According to r2SCAN+rVV10, O$_4$RhSb (space group I4$_1$md, #109) has a density of 7.20 g/cm³, an energy above competing phases of -43 meV/atom and a cohesive energy of 4.70 eV/atom. At the HSE06 hybrid DFT level, FNpO$_3$ (space group Cm, #8) shows a calculated band gap of 2.49 eV.